DFT results

Formula, Space group, System, Method, Remark, Result
titanium silicon carbide (Ti3SiC2), No. 194, "H at a vacancy trap on the Ti sublattice, vacancy-trapped H, energetically preferred among inequivalent Ti sites, 3 Ti nearest neighbours, plus one Si atom transferred from its own site to an Ti site, vacancy creation counted, H from H2 gas, extracted Ti to the pure element", DFT (r2SCAN), not checked against measurements, solution energy without ZPE correction 3.98 eV; ZPE-corrected solution energy 4.05 eV
iridium monosilicide (IrSi), No. 62, "Ga substituting for Si (Ga_Si), Δμ_i ≤ 0 and vacancy E_f ≥ 0 as the only bounds on the rich limits, no limits from other compounds", PBEsol on r2SCAN geometries, not checked against measurements, "Ga impurity formation energy in the Ir-rich limit, referenced to bulk Ga -0.58 eV; Ga impurity formation energy in the Si-rich limit, referenced to bulk Ga 0.88 eV"
cobalt monosilicide (CoSi), No. 198, "N at a vacancy trap on the Co sublattice, N coordinated by 3 Si and 1 Co, vacancy formation energy included, N from NH3 releasing H2, removed Co referenced to elemental Co", RPBE on rescaled r2SCAN geometries, not checked against measurements, solution energy without ZPE correction 4.56 eV; dissolution energy with r2SCAN zero-point correction 4.16 eV
niobium carbide (NbC), No. 225, Ag substituting for C (Ag_C), PBEsol on r2SCAN geometries, not checked against measurements; the ideal crystal is unstable in this method, "defect formation energy of dissolved Ag, carbon chemical potential from diamond, Ag from its bulk 4.65 eV"
Ru2Al3, No. 139, "Ag substituting for Al (Ag_Al), most favorable crystallographically distinct site, rich conditions limited only by the pure elements or spontaneous vacancies, no other intermetallics or compounds included", DFT (r2SCAN), not checked against measurements, "Ag impurity formation energy in the Ru-rich limit, referenced to bulk Ag 1.55 eV; Ag impurity formation energy in the Al-rich limit, referenced to bulk Ag 2.83 eV"
Nb4N3, I4/mmm, "Pd on Nb's site, the lowest of the inequivalent sites, rich limits set by the pure elements or spontaneous vacancies, ignoring other compounds", PBEsol on r2SCAN geometries, not checked against measurements, "Pd impurity formation energy in the Nb-rich limit, referenced to bulk Pd 2.84 eV; Pd impurity formation energy in the N-rich limit, referenced to bulk Pd 0.80 eV"
divanadium nitride (V2N), No. 162, "Cd substituting for N (Cd_N), lowest-energy inequivalent site", PBEsol on r2SCAN geometries, not checked against measurements, dissolution energy of Cd with bulk Cd and N2 as reference states 9.74 eV
an extra Mo atom in amorphous Y2O3, -, "charge +1, Fermi level at mid-gap, mean over cells' lowest sites", HSE06 on r2SCAN geometries, not checked against measurements; a learned potential made the glass; the glass settled further in some cells, solution energy relative to a free Mo atom -3.19 eV